Q: What does rev-vdW-DF2//r2SCAN+rVV10 give for the etch step *GaBr2 + Br2(g) → *GaBr2-Br + Br (on 1 As), where Br is shared with In (Br2 splitting its Br-Br bond; once the site has reacted with 2 Br2) on bare In0.5Ga0.5As(110) (1.46 nm² cell) (remark: not checked against measurements; a barrierless path may exist; a higher saddle may lie on the way; a lower path may exist; the alloy is an ordered stand-in; the reference surface relaxed to a lower form; the saddle covers only a later part of the step; the saddle covers only part of the step)?
A: The activation barrier in the reverse direction is 0.17 eV.

Task: estimate the rev-vdW-DF2//r2SCAN+rVV10 result for the etch step (*O)SiF3 + HF(g) + NH3(g) → *OH + NH3(g) + SiF4(g) (HF breaking the last Si-O back bond, with NH3 as the proton's relay; once the site has reacted with 2 HF) on amorphous SiO2 with 1.4 free OH per nm² (at the Si that starts bonded to F at 1.56, F at 1.57, F at 1.58 and O at 1.59 Å, whose 1.59 Å bond breaks, 1.45 nm² cell) (remark: r2SCAN+rVV10 missed its lab check on barriers; a barrierless path may exist; a higher saddle may lie on the way; one patch of a glass that a learned potential made; one site of one small amorphous model; the saddle covers only a later part of the step; the saddle covers only part of the step; the surface is metastable, as it has a lower form).
Answer: energy barrier for the back reaction from the adsorbed product complex 0.06 eV